| Crystal | Symmetry | Theory | Calculated VBM–CBM gap [eV] |
|---|---|---|---|
| Al2GaHf | Fmmm, No. 69 | MS-PBEl | 0.00 |